Calculated properties

rhombohedral calcium zirconium nitride (CaZrN<sub>2</sub>) (R-3m); HSE06; calculated direct band gap 2.13 eV; calculated SOC-corrected band gap 1.38 eV
rhombohedral thallium yttrium scandium telluride (Tl<sub>2</sub>YScTe<sub>4</sub>) (R-3m); HSE06; calculated direct band gap 1.17 eV; calculated SOC-corrected band gap 0.58 eV